Calculated properties

TASK gives rhombohedral ordered In0.5Al0.5Se (space group R3m) (remark: doubtful: the gap is so narrow that the bands may be inverted) a hole conductivity effective mass (directional harmonic mean) of 0.252 m_e.